Within DFT-r2SCAN, the (11-1) surface of AgGaSeS (Cc) (ending in Ag over S, from the bulk band edges) is found to have an electron affinity of 4.33 eV. A (100) slab of CdSb2 (No. 98) (Sb-terminated, with 2 Cd beneath, from the bulk band edges) was studied in DFT-HSE06, where its electron affinity equals 4.82 eV.